| compound | symmetry | system | method | remark | result | experiment |
|---|---|---|---|---|---|---|
| rock-salt BaTe | Fm-3m | - | PBEsol | - | mh* (harmonic average over directions) 0.353 m_0; Voigt–Reuss–Hill shear modulus 18.08 GPa; VRH-averaged elastic modulus E 45.71 GPa; second-order elastic constant C11 79.41 GPa; second-order elastic constant C12 8.72 GPa | - |
| CuPt-ordered InAlP2 | R3m | - | PBEsol | - | mh* (harmonic average over directions) 0.250 m_0 | - |
| LiBGeO4 | I-4, tetragonal | +0.8% isotropic strain within the (001) plane | r²SCAN+rVV10 | doubtful | mh* (harmonic average over directions) 4.111 m_0 | - |
| ordered Sc0.5Al0.5N | R3m, rhombohedral | ε = +1.6% along [1-100], all other strain components zero | BLYP | doubtful | mh* (harmonic average over directions) 2.216 m_0 | - |
| AlSb (aluminum antimonide) | F-43m, cubic | uniaxially strained by +0.75% along [111] | GLLB-SC | - | mh* (harmonic average over directions) 0.218 m_0 | unstrained AlSb (F-43m): hole mass 0.4 m_e (mean value) |
| Na2Te | Fm-3m | -2.4% biaxial strain in the (001) plane, other dimensions held | PBEsol | - | mh* (harmonic average over directions) 0.608 m_0; strain energy per atom 7.349 meV atom⁻¹; avg. in-plane stress (+ = tension) -1.272 GPa | - |
| ordered In0.25Al0.75P | R3m, rhombohedral | using the InAl3As4 cell parameters | PBEsol | - | mh* (harmonic average over directions) 0.281 m_0 | - |
| β-SiC | - | uniaxially strained by -2.4% along [110] | MS2 | - | mh* (harmonic average over directions) 0.514 m_0; strain energy per atom 9.525 meV atom⁻¹; σ (uniaxial, tension positive) -12.41 GPa | unstrained SiC (3C, F-43m): hole mass 0.45 m_e |
| Rb4BrF3 | Pm-3m | - | revPBE | doubtful | mh* (harmonic average over directions) 3.711 m_0 | - |
| B2NP | P3m1, trigonal | - | GFN1-xTB (tight binding) | - | mh* (harmonic average over directions) 0.366 m_0; Voigt–Reuss–Hill shear modulus 174.3 GPa; VRH-averaged elastic modulus E 412.7 GPa; second-order elastic constant C11 435.2 GPa; second-order elastic constant C12 85.20 GPa | - |
| β-cristobalite SiO2 | I-42d | +2% uniaxial strain along [001] | r2SCAN | - | mh* (harmonic average over directions) 3.203 m_0 | - |
| normal spinel MgAl2O4 | - | -4.5% (001) biaxial strain, out-of-plane dimension fixed | PBEsol | doubtful | mh* (harmonic average over directions) 1.973 m_0 | - |
| vacancy-ordered double perovskite Cs2SnCl6 | Fm-3m | - | PBEsol | doubtful | mh* (harmonic average over directions) 1.676 m_0 | - |
| wurtzite CdS | P63mc | - | PBEsol | - | mh* (harmonic average over directions) 0.317 m_0; Voigt–Reuss–Hill shear modulus 17.32 GPa; VRH-averaged elastic modulus E 47.52 GPa; second-order elastic constant C11 86.05 GPa; second-order elastic constant C12 52.72 GPa | hole mass 0.8 m_e (wurtzite), shear modulus 15 GPa, Young's modulus 41 GPa (polycrystal, 298 K), C11 87 GPa (hexagonal, single crystal, 298 K), C12 54.6 GPa (hexagonal, single crystal, 298 K) |
| 3C-GaP | - | -1.6% isotropic strain within the (001) plane | PBE | - | mh* (harmonic average over directions) 0.218 m_0; strain energy per atom 4.430 meV atom⁻¹; avg. in-plane stress (+ = tension) -2.208 GPa | unstrained GaP (sphalerite, F-43m): hole mass 0.67 m_e |
| RbBiS2 (rubidium bismuth sulfide) | R-3m, rhombohedral | - | PBEsol | doubtful | mh* (harmonic average over directions) 0.805 m_0 | - |
| GaBNP | P3m1, trigonal | +1.5% isotropic strain within the (0001) plane | revPBE | - | mh* (harmonic average over directions) 0.391 m_0 | - |
| InBN2 | P-4m2 | - | WC | - | mh* (harmonic average over directions) 0.290 m_0 | - |
| Ga3P2As | P3m1, trigonal | - | PBEsol | - | mh* (harmonic average over directions) 0.165 m_0; Voigt–Reuss–Hill shear modulus 49.51 GPa; VRH-averaged elastic modulus E 122.8 GPa; second-order elastic constant C11 153.3 GPa; second-order elastic constant C12 46.16 GPa | - |
| 2H-AlN | - | -1% isotropic strain within the (0001) plane | PBEsol | doubtful | mh* (harmonic average over directions) 0.760 m_0 | - |
| rock-salt SrTe | - | +2.4% (110) biaxial strain, out-of-plane dimension fixed | GLLB-SC | - | mh* (harmonic average over directions) 0.434 m_0 | - |
| ordered Al0.5Ga0.5P | P-4m2, tetragonal | - | mBJ | - | mh* (harmonic average over directions) 0.353 m_0 | - |
| fluorite CaF2 | - | at a pressure of 20 GPa | GLLB-SC | - | mh* (harmonic average over directions) 2.108 m_0 | - |
| B3N2P | I-4m2, tetragonal | - | r2SCAN | - | mh* (harmonic average over directions) 0.284 m_0 | - |